Simulation summary

Crystal, Symmetry, System, Functional, Remark, Highest phonon wavenumber at q = 0 (without LO–TO splitting) [cm⁻¹]
1T-hafnium(IV) selenide, "P-3m1, no. 164", (0001)-plane biaxial strain: -0.75%, SevenNet-0+D3(BJ) (machine-learned potential), without LO-TO splitting, 209
TiSiC2, "R3m, no. 160", (0001)-plane biaxial strain: -1.5%, PBEsol, without LO-TO splitting, 765
RuSi2, Fm-3m, on the lattice of CoSi2, AM05, without LO-TO splitting, 404
Sn5Ge4Si, "Cm, no. 8", -, GFN1-xTB (tight binding), without LO-TO splitting, 347